DFT results

r2SCAN run on ordered Sn0.1Ge0.9 [I-4m2], Al on the Sn site, site fraction 1/5 finished: unit cell dimension a = 4.058 Å, unit cell dimension c = 28.90 Å, ⟨d⟩ from the doped site to its 4 NNs = 2.463 Å, per-atom volume change ΔV/V0 = -0.889 %
HSE06 run on Ga5NbSe9 [P1], intermediate pair finished: unit cell dimension a = 8.914 Å, length of lattice vector b = 8.914 Å, unit cell dimension c = 10.94 Å, d_min(Nb–Nb) = 5.468 Å